diamond cubic Si (space group Fd-3m), Au on Si's site next to Bi on Si's site, net spin 3 μB at charge +1 and 2 μB at charge 0, in a metastable form at charge 0 by HSE06 + one-dimensional multiphonon theory (remark: the spin is unsure; such values missed their lab check badly, and real capture can be far faster) → direct MPE hole capture cross section at 300 K (initial charge 0) 3.1e-15 cm², direct MPE hole capture cross section at 150 K (initial charge 0) 1.1e-15 cm², direct MPE hole capture cross section at 450 K (initial charge 0) 4.2e-15 cm², Cp (300 K, direct multiphonon capture, defect charge q = 0 before capture) 4.8e-08 cm³/s, Ea of the hole-capture cross-section σp(T) around 300 K (initial charge state q = 0) 0.03 eV